MoI4 adsorbed on Si-terminated tetragonal MoSi2(112)
functional: detailed balance with unit sticking on optB88-vdW//rev-vdW-DF2
remark: the same calculation in rev-vdW-DF2 missed its lab check on binding energies; some starts fell apart, so it may be short-lived
log10 of the desorption rate constant in s⁻¹ at 200 °C: -17.0
log10 of the desorption rate constant in s⁻¹ at 300 °C: -10.9
log10 of the desorption rate constant in s⁻¹ at 400 °C: -6.6

TiI3 on a C54 TiSi2(131) surface terminated by both Si and Ti atoms (indexed with a < b < c)
functional: detailed balance with unit sticking on optB88-vdW//rev-vdW-DF2
remark: the same calculation in rev-vdW-DF2 missed its lab check on binding energies
log10 of the desorption rate constant in s⁻¹ at 200 °C: -29.2
log10 of the desorption rate constant in s⁻¹ at 300 °C: -21.0
log10 of the desorption rate constant in s⁻¹ at 400 °C: -15.2

CH3CH2OH adsorbed on the Cu (111) facet
functional: detailed balance with unit sticking on optB88-vdW//rev-vdW-DF2
remark: the same calculation in rev-vdW-DF2 missed its lab check on binding energies
log10 of the desorption rate constant in s⁻¹ at 200 °C: 10.6
log10 of the desorption rate constant in s⁻¹ at 300 °C: 11.4
log10 of the desorption rate constant in s⁻¹ at 400 °C: 12.0

CH3C(O)NCH2 adsorbed on the Rh (111) facet
functional: detailed balance with unit sticking on RPBE//rev-vdW-DF2
remark: the same calculation in rev-vdW-DF2 missed its lab check on binding energies
log10 of the desorption rate constant in s⁻¹ at 200 °C: 8.3
log10 of the desorption rate constant in s⁻¹ at 300 °C: 10.2
log10 of the desorption rate constant in s⁻¹ at 400 °C: 11.4

CH3CH(CH3)CH3 adsorbed on the Ru (10-11) facet
functional: detailed balance with unit sticking on optB88-vdW//rev-vdW-DF2
remark: the same calculation in rev-vdW-DF2 missed its lab check on binding energies
log10 of the desorption rate constant in s⁻¹ at 200 °C: 8.7
log10 of the desorption rate constant in s⁻¹ at 300 °C: 9.8
log10 of the desorption rate constant in s⁻¹ at 400 °C: 10.5

surface-bound SiBr2 on silicon-terminated tetragonal WSi2(112)
functional: detailed balance with unit sticking on optB88-vdW//rev-vdW-DF2
remark: the same calculation in rev-vdW-DF2 missed its lab check on binding energies
log10 of the desorption rate constant in s⁻¹ at 200 °C: -5.8
log10 of the desorption rate constant in s⁻¹ at 300 °C: -1.8
log10 of the desorption rate constant in s⁻¹ at 400 °C: 1.0

SiH3N(CH3)2 adsorbed on the Mo (110) facet
functional: detailed balance with unit sticking on optB88-vdW//rev-vdW-DF2
remark: the same calculation in rev-vdW-DF2 missed its lab check on binding energies; some starts fell apart, so it may be short-lived
log10 of the desorption rate constant in s⁻¹ at 200 °C: -11.4
log10 of the desorption rate constant in s⁻¹ at 300 °C: -6.2
log10 of the desorption rate constant in s⁻¹ at 400 °C: -2.5

AlCl adsorbed on W(110)
functional: detailed balance with unit sticking on RPBE//rev-vdW-DF2
remark: the same calculation in rev-vdW-DF2 missed its lab check on binding energies
log10 of the desorption rate constant in s⁻¹ at 200 °C: -10.4
log10 of the desorption rate constant in s⁻¹ at 300 °C: -5.9
log10 of the desorption rate constant in s⁻¹ at 400 °C: -2.8

SiCl4 adsorbed on the Ni/Si-terminated NiSi(111) surface
functional: detailed balance with unit sticking on r2SCAN+rVV10//rev-vdW-DF2
remark: the same calculation in rev-vdW-DF2 missed its lab check on binding energies
log10 of the desorption rate constant in s⁻¹ at 200 °C: 11.7
log10 of the desorption rate constant in s⁻¹ at 300 °C: 12.3
log10 of the desorption rate constant in s⁻¹ at 400 °C: 12.7

Al(C2H5)I2 adsorbed on the Al-terminated θ-CuAl2(001) surface
functional: detailed balance with unit sticking on optB88-vdW//rev-vdW-DF2
remark: the same calculation in rev-vdW-DF2 missed its lab check on binding energies
log10 of the desorption rate constant in s⁻¹ at 200 °C: -3.9
log10 of the desorption rate constant in s⁻¹ at 300 °C: -0.2
log10 of the desorption rate constant in s⁻¹ at 400 °C: 2.4

SiBr3CH3/Mo3Si(110) (Si-terminated)
functional: detailed balance with unit sticking on optB88-vdW//rev-vdW-DF2
remark: the same calculation in rev-vdW-DF2 missed its lab check on binding energies; an adsorbed state has a lower form, perhaps behind a barrier
log10 of the desorption rate constant in s⁻¹ at 200 °C: 9.7
log10 of the desorption rate constant in s⁻¹ at 300 °C: 10.9
log10 of the desorption rate constant in s⁻¹ at 400 °C: 11.7

[Al(CH3CH(CH2)CH3)2Br] adsorbed on a γ-TiAl(110) slab terminated by Al atoms
functional: detailed balance with unit sticking on rev-vdW-DF2
remark: this method missed its lab check on binding energies; some starts fell apart, so it may be short-lived
log10 of the desorption rate constant in s⁻¹ at 200 °C: 3.2
log10 of the desorption rate constant in s⁻¹ at 300 °C: 5.9
log10 of the desorption rate constant in s⁻¹ at 400 °C: 7.8